DFT results

## α-cristobalite SiO2(101) with a single-silanol surface concentration of 4.9 × 10¹⁴ cm⁻², reaction Sn-O-H* + SiH3(NiPr2) → Sn-O-SiH3* + HNiPr2 (next cycle's ligand exchange; following O-H* + SnCl4 → O-SnCl3* + HCl and then O-SnCl3* + H2O → O-SnCl2(OH)* + HCl and then O-SnCl2(OH)* + H2O → O-SnCl(OH)2* + HCl and then O-SnCl(OH)2* + H2O → O-Sn(OH)3* + HCl; the grafted Sn is bonded to one O and one OH of the surface), calculated in a cell of 1.63 square nanometers
HSE06-D3(BJ)//r2SCAN+rVV10 with a ωB97M-V cluster correction results
remark: not checked against measurements; the starting surface has a lower form
E_ads before reaction (negative = bound): -0.80 eV

## amorphous ternary oxide containing indium and zinc in a mole ratio of 2 to 1, O atom (neighbours Zn at 1.98 Å (which has 4 O), In at 2.10 Å (6 O), Zn at 2.11 Å (5 O), In at 2.15 Å (7 O)), undefected host, quenched structure no. 4, broadening width 1 eV, energies corrected to reproduce the experimental peak in ZnO
r2SCAN with half a core hole results
remark: not checked against measurements; a learned potential made the glass
oxygen K-edge photoabsorption cross section at peak 1 of 3: 1.15 Mb
O K-edge XAS intensity at the top of peak 2 of 3 (as a cross section): 0.88 Mb
O K-edge XAS peak height (absolute cross section, 3rd of 3 peaks): 0.58 Mb